DFT results

InGaZnO4 in P2/m, No. 10, H in an interstitial position adjacent to an O interstitial, ordered cation arrangement, net magnetization 1 μB (q = 0), 0 μB (q = -1) | r2SCAN + one-dimensional multiphonon theory with HSE06 coupling (remark: one charge is never the lowest (negative U); near or past the s-wave limit, so it only shows fast capture; such values missed their lab check badly, and real capture can be far faster) | direct multiphonon hole capture cross-section at 300 K, charge state -1 5.8e-12 cm²
reaction RhH(PF3)4* → RhH(PF3)3* + PF3* on Si-terminated MnP-type RhSi(011) (axes b < a < c) precovered with 5.1 I per nm², 1.58 nm² of surface per periodic cell | harmonic transition-state theory on r2SCAN+rVV10//rev-vdW-DF2 (remark: the same calculation in rev-vdW-DF2 missed its lab check on clean surfaces' barriers; the layer rearranges into a higher form than its reference, and a lower one may exist; the search may have missed a lower arrangement of the layer; may be too fast, as any rise to the separated fragments isn't counted) | log10 of the forward rate constant in s⁻¹ at 200 °C 2.6 | log10 of the forward rate constant in s⁻¹ at 300 °C 4.3 | log10 of the forward rate constant in s⁻¹ at 400 °C 5.6 | log10 of the probability of reaction per impinging gas molecule at 300 °C, provided the layer does not block it -9.3
4H-SiC in P63mc, No. 186, W replacing C, 4H, neutral W_C(h), relaxed off-center, W_i–V_C-like | HSE06 hybrid DFT (remark: from a small supercell, whose images affect the defect strongly) | interatomic distance between W and the closest of the silicon atoms neighboring it or its unrelaxed position 2.20 Å | k_stretch(W–Si) for the Si closest to W among those adjacent to it or to its initial site 23.4 eV/Å² | distance r(W–Si) for the 2nd to 3rd nearest of the Si atoms adjacent to W or to its site before relaxation 2.22 Å | W–Si bond-stretching force constant k (2nd–3rd closest Si among the neighbours of W and of its original site) 19.6 eV/Å² | W–C distance for the 2 nearest C atoms among the neighbors of W and of its initial site 2.35 Å | W–C bond-stretching force constant k (2 closest C among the neighbours of W and of its original site) 7.0 eV/Å²
O vacancy in amorphous In–Ga–Zn–O with a cation ratio In:Ga:Zn of 1:1:2 | HSE06 (relaxed in HSE06) (remark: a learned potential made the glass; not checked against measurements) | standard deviation over sites of the lowest single-hop vacancy migration barrier, charge +2 0.28 eV
an isolated pair of neutral Si and Br atoms, lowest electronic state found, classical scattering by the repulsive part of the potential, by centre-of-mass energy | scalar-relativistic PBE0 (remark: not checked against measurements) | σm at 100 eV 3.65 Å² | σm at 300 eV 2.05 Å² | σm at 1000 eV 1.01 Å² | σm at 3000 eV 0.468 Å²
ordered Hf0.5Zr0.5O2 in P21, No. 4, Ge replacing Hf, ordered phase of the alloy | DD-RSH-CAM (remark: the carriers may be the host's own; a charge may not be stable) | (2+/0) transition level above the valence band 1.64 eV | (2+/0) transition level below the conduction band 5.10 eV
an isolated pair of neutral Ti and Os atoms, lowest electronic state found, relative to the separate atoms | scalar-relativistic MP2 (remark: not checked against measurements; lacks spin-orbit coupling, which matters here) | E_int at R = 1 Å 123.2 eV | E_int at R = 1.1 Å 69.85 eV | E_int at R = 1.2 Å 37.17 eV
intermediate in the aqueous oxidation of the Ge-Si bond of Ge(GeH3)2(OH)-SiH3 (a cluster model of SiGe) by peracetic acid, 3 further explicit waters, etchant at 1 mol/L, multistep oxidation; at this point: with the bond whole | ωB97M-V/SMD//B3LYP-D4 | Wiberg bond index of the Ge–Si bond to the leaving group 0.86 | IAO charge on the central Ge atom 0.29 e | leaving-silicon IAO charge 0.61 e
P21/c monoclinic phase of Hf0.5Zr0.5O2 with Y dopants on 12.5% of cation sites and W co-dopants on 6.25%, no applied stress, one SQS realization with cell contents Hf13Zr13Y4W2O64 | r2SCAN meta-GGA (remark: not checked against measurements) | shortest edge length of the pseudo-cubic unit cell 5.163 Å | middle pseudocubic lattice parameter 5.222 Å | largest pseudocubic lattice parameter 5.334 Å
Si3N4 in non-crystalline form, reaction Si-N + NH3 → Si-NH2 + H-N of one molecule with one Si-N bond, single typical site: bond length 1.74 Å, Si under attack with 4 N neighbors, departing N with 3 Si neighbors and angles to the bond of 109° and 130° | r2SCAN on r2SCAN+rVV10 geometries (remark: barely checked against measurements; a learned potential made the glass; other bonds change too; probably about 0.2 eV too low, to judge by coupled cluster on molecules; includes the molecule's move from another atom, where it may react more easily; the attacked bond doesn't fully break; a higher saddle may lie on the way) | activation barrier ΔE‡ referenced to the molecule's most stable precursor state at the bond 1.38 eV
a-SiO2 with a low mass density, one H2 molecule, most stable location in one simulation box, center-to-nearest-atom distance in undisturbed glass: 3.11 Å, shortest contact: H···O 2.77 Å | r2SCAN+rVV10 (remark: not checked against measurements; the glass is a bond-switching model) | incorporation energy E_inc (free-gas reference, negative means bound) -0.11 eV | zero-point energy correction to the solution energy 0.05 eV
SiH3* on Co/Si-terminated CoSi2(110), 1.21 nm² of surface per periodic cell | rev-vdW-DF2 (remark: not checked against measurements) | ΔEf per adsorbate at 0.8 nm^-2 vs. SiH4(g) and H2(g), mean -1.03 eV | ΔEf per adsorbate at 2.5 nm^-2 vs. SiH4(g) and H2(g), mean -1.05 eV | ΔEf per adsorbate at 3.3 nm^-2 vs. SiH4(g) and H2(g), mean -1.06 eV | ΔEf per adsorbate at 4.1 nm^-2 vs. SiH4(g) and H2(g), mean -1.06 eV | ΔEf per adsorbate at 4.9 nm^-2 vs. SiH4(g) and H2(g), mean -1.07 eV | ΔEf per adsorbate at 5.8 nm^-2 vs. SiH4(g) and H2(g), mean -0.90 eV
hydroxylated monoclinic ZrO2(-111), with 4.5 bridging OH per nm², reaction Si(nPr)(OMe)3 → Si(nPr)(OMe)2* + OMe* (Si(nPr)(OMe)3 = trimethoxy(propyl)silane), 1.33 nm² cell | r2SCAN+rVV10 (remark: this method missed its lab check on barriers; includes a rearrangement of the surface) | surface reaction barrier starting from the adsorbed state 0.62 eV
amorphous 2:1:1 indium-gallium-zinc oxide, In atom (bonded to 5 O at 2.07 to 2.16 Å), pristine structure from quench run 6 | r2SCAN meta-GGA (remark: such values missed their lab check, which had only other elements; a learned potential made the glass) | ¹¹⁵In NQCC (C_Q) 196 MHz | quadrupolar asymmetry parameter ηQ 0.56
*CH3N(CH)CH2 + *O → *CH3N(CH)CH + *OH on Mo(110) | harmonic transition-state theory on r2SCAN+rVV10//rev-vdW-DF2 (remark: the same calculation in rev-vdW-DF2 missed its lab check on barriers) | lg(kf/s⁻¹) at 200 °C, site-normalised, unit coverages -1.5 | lg(kf/s⁻¹) at 300 °C, site-normalised, unit coverages 1.0 | lg(kf/s⁻¹) at 400 °C, site-normalised, unit coverages 2.8 | log10 of the backward rate constant in site⁻¹ s⁻¹ at 300 °C and unit coverages 7.6
aqueous conversion of [Ce(C6H5O2)(H2O)7]²⁺ (capped square antiprismatic, doublet, ligand bound by 1 phenolic O and 1 phenolic OH, protonated at coordinated phenolic O) to [Ce(C6H5O2)(H2O)8]²⁺ (tricapped trigonal prismatic, doublet, ligand bound by 1 phenolic O, protonated at phenolic O), balanced by liquid water; ligand, in any protonation state: catecholate | PBE0-D3(BJ)/SMD//B3LYP-D4 with no outer waters (remark: not checked against measurements) | ΔG⦵ at 25 °C 9.8 kJ mol⁻¹
TiCl4 adsorbed on bare Ge(111), with adatoms and rest atoms (2×2), coverage 0.60 per nm², intact | r2SCAN+rVV10 (remark: at best metastable, as a reacted form is lower in r2SCAN+rVV10) | deformation energy of the substrate 0.09 eV | adsorbate deformation energy 0.44 eV | interaction energy of the deformed adsorbate and surface -1.35 eV | adsorption energy contribution from nonlocal vdW correlation -0.38 eV | zero-point vibrational energy difference upon adsorption 0.00 eV | highest adsorbate harmonic frequency 440 cm^-1
the gas-phase dissociation SnF2(OH) → SnF2 + OH | r2SCAN-D4//ωB97X-D3(BJ) (remark: not checked against measurements) | bond dissociation energy (BDE) at 0 K 1.72 eV
silicon (100)-(2×1) whose dimers each hold one OH and one hydrogen, with all OH on the same side of the row, etch step (*Si)2(*SiH)Si(OH) + HCl(g) → (*Si)(*SiH)SiCl(OH) + *SiH (HCl breaking the Si-Si back bond), simulation cell with a 1.18 nm² cross-section parallel to the surface | ωB97M-V//r2SCAN+rVV10 (remark: not checked against measurements) | reactant adsorption energy before reaction (negative means binding) -0.46 eV | product energy with respect to the separated reactants -0.56 eV | lowest reaction energy found among the sites, separated reactants to product -0.66 eV
bulk In2O3 in Ia-3, etch reaction 1/2 In2O3(s) + 3 CH3SH(g) → In(SCH3)3(g) + 1.5 H2O(g) | rev-vdW-DF2//r2SCAN+rVV10 (remark: only r2SCAN+rVV10 has a lab check's verdict) | overall reaction energy per removed atom 0.39 eV
surface reaction RuCl2(CO)3(ads) + Zn(C2H5)(ads) → Zn(C2H5)Cl(ads) + RuCl(CO)3(ads) on Ru(0001) | harmonic transition-state theory on RPBE//rev-vdW-DF2 (remark: only an estimate, as no saddle converged; a reactant or product has no intact minimum) | lg(kf/s⁻¹) at 200 °C, site-normalised, unit coverages -0.7 | lg(kf/s⁻¹) at 300 °C, site-normalised, unit coverages 1.5 | lg(kf/s⁻¹) at 400 °C, site-normalised, unit coverages 3.1
gas-phase reaction GeH3(iBu) → GeH2 + isobutane | PBE0-D3(BJ) | transition-state imaginary wavenumber (magnitude) 1144 cm^-1 | RTS(Ge-H) for bond breaking 1.532 Å | RTS(Ge-C) for bond breaking 2.335 Å | d(C-H) of the forming bond in the transition state 1.671 Å
CaSi2 in R-3m, 0.2 at.% excess Ca | r2SCAN + transition-state theory with r2SCAN vibrations (remark: this method missed its lab check on diffusion in compounds; a lower path may exist; may not be converged with the cell's size) | Ea(Ca, ∥ c, 300 °C) for net transport, non-tracer 4.41 eV | log₁₀(Dc / cm² s⁻¹) for net Ca transport at 100 °C (non-tracer) -61.7 | log₁₀(Dc / cm² s⁻¹) for net Ca transport at 300 °C (non-tracer) -40.5 | log₁₀(Dc / cm² s⁻¹) for net Ca transport at 400 °C (non-tracer) -34.9 | D0 of Ca for net transport (not tracer), ∥ c 0.02 cm²/s | c-axis diffusion activation volume of Ca for net transport, not tracer diffusion -0.03 atomic volumes
HfO2 in Pca21, interstitial H, net spin 1 μB at charge 0 and 0 μB at charge -1, in a metastable form at charge 0 | HSE06 + one-dimensional multiphonon theory (remark: one charge is never the lowest (negative U); other routes probably dominate; near or past the s-wave limit, so it only shows fast capture; such values missed their lab check badly, and real capture can be far faster) | direct multiphonon hole capture cross-section at 300 K, charge state -1 7.2e-15 cm² | direct multiphonon hole capture cross-section at 150 K, charge state -1 6.6e-15 cm² | direct multiphonon hole capture cross-section at 450 K, charge state -1 9.4e-15 cm² | hole trapping coefficient at 300 K via direct multiphonon emission, trap charge state -1 prior to capture 4.5e-08 cm³/s | activation energy of the hole capture cross section near 300 K for charge state -1 0.01 eV
LaPdGa6 in P4/mmm, No. 123, r2SCAN-optimized geometry | DFT (PBEsol) | specific Sharvin conductance, (001) plane 0.302 ×10¹⁵ S/m² | specific Sharvin conductance, (100) plane 0.504 ×10¹⁵ S/m² | specific Sharvin conductance, (110) plane 0.488 ×10¹⁵ S/m² | specific Sharvin conductance, (101) plane 0.475 ×10¹⁵ S/m² | specific Sharvin conductance, (111) plane 0.472 ×10¹⁵ S/m²
B-Ta2O5 in C2/c, Sc on Ta's site | r2SCAN with HSE06 band edges (remark: a further charge may be stable) | maximum stable charge state, q_max 0.00 e | minimum stable charge state -2 e
Mg on Al's site in a stack of amorphous Al2O3 between Ru(0001) electrodes, 2.4 Å from the outermost atomic plane of the electrode at interface 1, coordinated by 3 O and 2 Ru, 10.5×10¹³ cm⁻² | r2SCAN meta-GGA (remark: one site in one model) | Bader charge transfer from defect to electrode, in electrons gained by the electrode -0.39 | minimum bond length at the Mg atom (Mg–O bond) 1.9 Å | Bader charge on Mg 1.70 e
RhCl(CO)2* + AlH2* -> Rh(CO)2* + AlH2Cl* on Al/Rh-terminated RhAl (110) | rev-vdW-DF2 (remark: this method missed its lab check; the saddle is only one stage's, and another may be higher; DFT didn't follow the whole path; the saddle is mainly another motion than the bond's breaking) | activation energy Ea (reference: reactants adsorbed separately) 0.38 eV
Ga-doped rocksalt AlN with 8.33% of the cation sites substituted, no applied stress, one SQS realization with cell contents Al44Ga4N48 | r2SCAN+rVV10 (remark: this method missed its lab check) | ΔE vs. wurtzite (B4) 365.3 meV per formula unit
the gas-phase addition WOCl4 + SiH4 → WH(SiH3O)Cl4 | CCSD(T)//ωB97X-D3(BJ) (remark: not checked against measurements; its basis overbinds saddles with such heavy atoms, so the barrier is probably too low) | H(TS) − H(separated reactants) at 298 K on the singlet (S = 0) surface 101.4 kJ mol⁻¹
free-standing (100) nanosheet of β-Ga2O3 (C2/m) containing 6 layers of cations, 2×1 slab with H2O adsorbed on both sides, 4 per 35 Å² on each, indexed to a 12.2 × 3.0 × 5.8 Å cell | r2SCAN+rVV10 (remark: not checked against measurements) | Bader charge averaged over surface H2O species that bind no cation 0.00 e | mean metal–ligand bond length of surface H2O species attached to 1 metal centre 2.04 Å | mean Bader charge qB of surface H2O ligands bound to 1 metal centre 0.03 e
decomposition of surface-bound CH2CHCH to surface-bound CH2CHC and hydrogen adatom on Rh(111) | harmonic transition-state theory on RPBE//rev-vdW-DF2 | log10 of the forward rate constant in s⁻¹ at 200 °C 10.1 | log10 of the forward rate constant in s⁻¹ at 300 °C 10.6 | log10 of the forward rate constant in s⁻¹ at 400 °C 11.0 | log10 of the backward rate constant in site⁻¹ s⁻¹ at 300 °C and unit coverages 8.4